Computed values

Pb8SeS3Te4 (R-3m) by r2SCAN+rVV10 → electron band mass 0.15 m0
SnRb2Br2Cl4 (I4/mmm) by r²SCAN → electron band mass 0.44 m0
Ga2AlIn3N6 (Cm) by GGA-PBEsol → electron band mass 0.07 m0
Bi2MnTe4 (R-3m) by DFT-LDA (remark: doubtful: the gap is so narrow that the bands may be inverted) → electron band mass 0.82 m0
monoclinic indium(II) selenide by DFT-LDA (remark: doubtful) → electron band mass 0.20 m0 [measured: InSe (phase not stated): electron mass = 0.143 m_e]
Ge2SSe (P21/m) by rev-vdW-DF2 → electron band mass 0.26 m0
In4ZnMgO8 (F-43m) by r2SCAN+D4 → electron band mass 0.24 m0
Al3GaF12 (Im-3m) by GGA-PBEsol → electron band mass 0.60 m0